Simulation summary

* CaAuBi2 (P4/nmm): PBEsol (remark: without LO-TO splitting) highest Γ-point phonon frequency 171 cm⁻¹
* FeNb2 (I4/mmm, No. 139): PET-OMat-S (machine-learned potential) (remark: without LO-TO splitting) highest Γ-point phonon frequency 235 cm⁻¹
* AuNbSe2 (P63/mmc, No. 194): PBEsol (remark: without LO-TO splitting) highest Γ-point phonon frequency 351 cm⁻¹
* InPd2Ti (P63/mmc, No. 194): PET-MAD-S 1.6 (machine-learned potential) (remark: without LO-TO splitting) highest Γ-point phonon frequency 214 cm⁻¹
* CsLa2O4Rb (P-6m2, No. 187): PBEsol (remark: without LO-TO splitting) highest Γ-point phonon frequency 425 cm⁻¹
* AgAu3Sr2 (Cm, No. 8): MACE-MPA-0 (machine-learned potential) (remark: without LO-TO splitting) highest Γ-point phonon frequency 127 cm⁻¹
* BrISc (P21/m, No. 11): rVV10 (remark: without LO-TO splitting) highest Γ-point phonon frequency 251 cm⁻¹
* Cu2PdTi2Zn2 (R-3m, No. 166): PET-OMat-S (machine-learned potential) (remark: without LO-TO splitting) highest Γ-point phonon frequency 256 cm⁻¹
* Ge2MgRu2 (I4/mmm, No. 139): PBEsol (remark: without LO-TO splitting) highest Γ-point phonon frequency 293 cm⁻¹
* AuInLaPd (R3m, No. 160): PET-MAD-S 1.6 (machine-learned potential) (remark: without LO-TO splitting) highest Γ-point phonon frequency 159 cm⁻¹
* CdSe2Te2Zn3 (R3m, No. 160): PBEsol (remark: without LO-TO splitting) highest Γ-point phonon frequency 223 cm⁻¹
* In2Sn5 (Immm, No. 71): PBEsol (remark: without LO-TO splitting) highest Γ-point phonon frequency 111 cm⁻¹
* CaCoP2Rh (I-4m2, No. 119): PET-OMat-S (machine-learned potential) (remark: without LO-TO splitting) highest Γ-point phonon frequency 350 cm⁻¹
* Co3Cu3Ta2 (Cm, No. 8): EAM (force field) (remark: without LO-TO splitting) highest Γ-point phonon frequency 276 cm⁻¹
* GaLa2Rh2 (Cmce, No. 64): PET-OMat-S (machine-learned potential) (remark: without LO-TO splitting) highest Γ-point phonon frequency 229 cm⁻¹
* SbY2 (P4/nmm, No. 129): PET-MAD-S 1.6 (machine-learned potential) (remark: without LO-TO splitting) highest Γ-point phonon frequency 189 cm⁻¹
* CoIr8Rh2 (C2/m, No. 12): MACE-MPA-0 (machine-learned potential) (remark: without LO-TO splitting) highest Γ-point phonon frequency 204 cm⁻¹
* AsCuIn2S2 (I-4m2, No. 119): PBEsol (remark: without LO-TO splitting) highest Γ-point phonon frequency 303 cm⁻¹
* CdRb2SnTe4 (I-42m, No. 121): PET-OMAD-S (machine-learned potential) (remark: without LO-TO splitting) highest Γ-point phonon frequency 188 cm⁻¹
* CsORb (R3m, No. 160): SevenNet-l3i5 (machine-learned potential) (remark: without LO-TO splitting) highest Γ-point phonon frequency 233 cm⁻¹
* Mn3Ga4 (R-3m): PBEsol (remark: without LO-TO splitting) highest Γ-point phonon frequency 269 cm⁻¹
* RhIn4 (P4/mmm): PBEsol (remark: without LO-TO splitting) highest Γ-point phonon frequency 187 cm⁻¹
* In3PSb2 (Cm, No. 8): PBEsol (remark: without LO-TO splitting) highest Γ-point phonon frequency 291 cm⁻¹
* CoNi2Pd (R3m, No. 160): PBEsol (remark: without LO-TO splitting) highest Γ-point phonon frequency 307 cm⁻¹